Simulation summary

Crystal & Symmetry & Functional & Result \\
\hline
RuH & Fm-3m & DFT (r2SCAN) & formation energy 0.14 eV/atom \\
Zr$_7$W$_2$Ge$_2$C$_8$ & #194 & DFT (r2SCAN) & density 8.12 g/cm³; energy above competing phases 80 meV/atom; cohesive energy 7.23 eV/atom; states at Fermi level 0.28 per eV per atom \\